{"compound": "CeNa6O5", "space_group": "No. 107", "method": "r2SCAN meta-GGA", "average self-force constant of Na [N/m]": 65, "average self-force constant of Ce [N/m]": 311, "average self-force constant of O [N/m]": 115}
{"compound": "In7Te10", "space_group": "No. 155", "method": "r2SCAN+rVV10", "vibrational contribution to the free energy at 50 K [meV per atom]": 17, "vibrational contribution to the free energy at 100 K [meV per atom]": 9, "vibrational contribution to the free energy at 200 K [meV per atom]": -23, "vibrational contribution to the free energy at 298 K [meV per atom]": -67, "vibrational contribution to the free energy at 600 K [meV per atom]": -244, "vibrational contribution to the free energy at 1000 K [meV per atom]": -540}